Simulation summary

Crystal	Space group	Method	Result
CaSb₂	P2₁/m, No. 11	r2SCAN+rVV10	hyperbolic bandwidth 0.03 eV; chroma C* 2; L* value 79; color coordinate a* 1; b* 2; smallest principal plasma frequency ħω_p 1.41 eV
Cu₂P₂SeS	P2₁, No. 4	r2SCAN meta-GGA	V/N 18.2 A^3/atom
AgK₂Cl₃	Imm2, No. 44	r2SCAN+rVV10	E_form -1.71 eV/atom
NpLa₃O₈	Pm3̄m, No. 221	r2SCAN meta-GGA	V/N 14.2 A^3/atom
ScGeH	Cmcm, No. 63	DFT (PBEsol)	electron-phonon-coupling-weighted log-average phonon energy 27.9 meV; London magnetic penetration depth of the defect-free crystal 63 nm; superconducting coherence length in the clean limit 1671 nm; electron–phonon coupling constant times mean square phonon energy 1012 meV²
GaTa₅Hf₂	P4/mmm, No. 123	PET-OMat, harmonic, on a structure that the potential relaxed and DFT didn't	lowest Γ-point optical phonon frequency from a machine-learned potential (negative if imaginary) 50 1/cm; highest Γ-point phonon frequency without LO-TO splitting (machine-learning potential) 167 1/cm; lowest phonon frequency at cell-doubling wavevectors from a machine-learning potential (negative if imaginary) 23 1/cm; frequency of the most unstable phonon mode with a machine-learned interatomic potential (negative, or 0 if all modes are stable) 0 1/cm; MLIP maximum phonon frequency 199 1/cm; first moment of the normalised phonon DOS from a machine-learned potential 113 1/cm
Ba₃Tl₄S₅	P3̄m1, No. 164	r2SCAN+rVV10	E_form -1.42 eV/atom
cubic Laves phase Be₂Nb	-	DFT (PBEsol)	electron-phonon-coupling-weighted log-average phonon energy 27.1 meV; electron–phonon coupling constant times mean square phonon energy 416 meV²
MoTaIn₂S₄	P6̄m2, No. 187	rev-vdW-DF2	E_form -0.81 eV/atom
Ca₄O₃	R3̄m, No. 166	r2SCAN+rVV10	plasmonic FOM (−Re ε/Im ε) at 633 nm 0.00; reflectance at 633 nm 16 %
MgNaAs	P4/nmm, No. 129	HSE06 hybrid DFT	high-frequency relative permittivity 6.84; wavenumber of the lowest optical phonon at the Γ point 79 1/cm; maximum phonon frequency ω_max at Γ (with NAC) 320 1/cm
PtSrBa	R3m, No. 160	PBEsol with the coupling to phonons	Sommerfeld coefficient 3.11 mJ/(mol K²)